First-principles data

| formula | functional | remark | result |
|---|---|---|---|
| tetragonal MoSi₂(110) surface (Mo/Si-terminated) containing one Ge-on-Mo point defect 2.3 Å deep | BEEF-vdW on rescaled rev-vdW-DF2 geometries | the same calculation in rev-vdW-DF2 missed its lab check on pure metals; metastable, as a structure with a displaced host atom lies lower | reaction energy ΔE for host + Ge(s) → Ge-substituted host + Mo(s) 4.15 eV; impurity segregation energy, E(this site) − E(same site type 4.6 Å deep) -0.93 eV |
| Cu in place of one W atom in the top plane of the W(110) surface | RPBE on rescaled rev-vdW-DF2 geometries | the same calculation in rev-vdW-DF2 missed its lab check on pure metals | reaction energy ΔE for host + Cu(s) → Cu-substituted host + W(s) 0.37 eV; impurity segregation energy, E(this site) − E(same site type 4.4 Å deep) -1.08 eV |